Calculated properties

Calculations on a neutral mercury vacancy (V_{Hg}) (site 2 of 3) in monoclinic Hg3Zn3SeTe5 in Pm (24 atoms per supercell) with vdW-DF2 yield a calculated E_LUMO − E_HOMO of 0.000 eV. Calculations on orthorhombic CuSiO3 in Pmma with hybrid DFT (HSE06) (remark: not the ground state) yield a calculated E_LUMO − E_HOMO of 3.809 eV and a max. atomic spin moment m_s of 0.777 Bohr magnetons. With DFT-PBEsol, we obtain for an arsenic-for-tellurium substitution (As_{Te}) (site 1 of 4) in rhombohedral Cd7Se3Te4 in R3m (1-in-12 replacement) a calculated E_LUMO − E_HOMO of 0.000 eV. With hybrid DFT (HSE06), we obtain for a neutral oxygen vacancy (V_{O}) (next to 2 Pd) in orthorhombic Ra2PdO3 in Immm (30 atoms per supercell) a calculated E_LUMO − E_HOMO of 0.918 eV. Calculations on Bi substituting for Si in CuInSiO4 in Imma (1 in 6) with optB88-vdW yield a calculated E_LUMO − E_HOMO of 0.000 eV. With HISS, we obtain for a neutral C-on-N antisite in HgZnC4N4S4 in P1 (28-atom cell) a calculated E_LUMO − E_HOMO of 2.110 eV, a total spin moment per cell of 1 Bohr magnetons and a max. atomic spin moment m_s of 0.175 Bohr magnetons. With HISS, we obtain for a germanium-for-bismuth substitution (Ge_{Bi}) in a sheet of SrBiSe2F (1-in-4 replacement) a calculated E_LUMO − E_HOMO of 0.000 eV. With DD-RSH-CAM, we obtain for a molybdenum-for-tantalum substitution (Mo_{Ta}) in monoclinic Ba2LaTaO6 in C2/m (1-in-4 replacement) a calculated E_LUMO − E_HOMO of 3.414 eV, a total spin moment per cell of 1 Bohr magnetons and a max. atomic spin moment m_s of 0.860 Bohr magnetons. With HSEsol, we obtain for a bismuth-for-sulfur substitution (Bi_{S}) (next to 4 Cd) in trigonal ordered Cd0.5Hg0.5S in P3m1 (1-in-16 replacement) (remark: doubtful: the moment doesn't fit the electron count, so bands are partly filled on this k-mesh) a calculated E_LUMO − E_HOMO of 0.000 eV, a total spin moment per cell of 1.5 Bohr magnetons and a max. atomic spin moment m_s of 0.420 Bohr magnetons. Calculations on a gold-for-zinc substitution (Au_{Zn}) (site 3 of 3) in rhombohedral ScZn3InO6 in R3m (1-in-9 replacement) with DFT (LDA) yield a calculated E_LUMO − E_HOMO of 0.119 eV. With HISS, we obtain for neutral interstitial oxygen (O_{i}) in monoclinic Sr2FeAs2O6 in C2/m (33 atoms per supercell) a calculated E_LUMO − E_HOMO of 4.079 eV, a total spin moment per cell of 12 Bohr magnetons and a max. atomic spin moment m_s of 3.567 Bohr magnetons. Calculations on an iron-for-silicon substitution (Fe_{Si}) in monoclinic Cu2SiS3 (1-in-6 replacement) with hybrid DFT (HSE06) yield a calculated E_LUMO − E_HOMO of 0.000 eV, a total spin moment per cell of 4 Bohr magnetons and a max. atomic spin moment m_s of 3.733 Bohr magnetons. Calculations on a neutral tin vacancy (V_{Sn}) in monoclinic Sc2ZnSnN4 in Pm (32 atoms per supercell) with PBE0 yield a calculated E_LUMO − E_HOMO of 1.506 eV and a max. atomic spin moment m_s of 0.703 Bohr magnetons. With DFT (r2SCAN), we obtain for a neutral indium vacancy (V_{In}) (next to 4 As) in monoclinic In2Ga4As5Sb in Pm (24 atoms per supercell) a calculated E_LUMO − E_HOMO of 0.000 eV. Calculations on neutral interstitial iodine (I_{i}) in trigonal HfI3 in P-31m (24 atoms per supercell) with rVV10 yield a calculated E_LUMO − E_HOMO of 0.000 eV. Calculations on Fe substituting for Mn in Mg5MnS6 in C2/m (1 in 4) with vdW-DF-cx yield a calculated E_LUMO − E_HOMO of 0.000 eV.